DFT results

According to r²SCAN, Ta2VN3 (P63/mmc) has a formation energy per atom of -1.08 eV atom⁻¹.

At the GAM level, CdTa2O6 (#44) shows a formation energy per atom of -2.08 eV atom⁻¹.

According to GGA-PBEsol, Er2AsO2 (#139) has a formation energy per atom of -2.53 eV atom⁻¹.

At the r²SCAN level, In3Al2As2Sb3 (#160) shows a formation energy per atom of -0.28 eV atom⁻¹.

According to HSE, InAlPSb (#160) (remark: doubtful: it includes the strain energy of another functional's geometry) has a formation energy per atom of -0.25 eV atom⁻¹.

At the SOGGA level, In4S4TeSe (#44) (remark: doubtful: it includes the strain energy of another functional's geometry) shows a formation energy per atom of -0.45 eV atom⁻¹.

According to OFR2, ScTiCuGa (#99) has a formation energy per atom of -0.34 eV atom⁻¹.

At the r²SCAN level, Pb2SnSSe2 (#107) shows a formation energy per atom of -0.59 eV atom⁻¹.

According to r²SCAN, In2GaAl2As5 (#44) has a formation energy per atom of -0.48 eV atom⁻¹.

According to TPSS, Hf2Zr2O (#164) has a formation energy per atom of -1.03 eV atom⁻¹.

According to DFT-LDA, Cu2Sn2AsBiSb2 (#5) (remark: doubtful: it relaxed to a cell whose proportions differ from the given one's by over 8%) has a formation energy per atom of 0.12 eV atom⁻¹.

According to GGA-PBEsol, TiPtZn (#129) has a formation energy per atom of -0.54 eV atom⁻¹.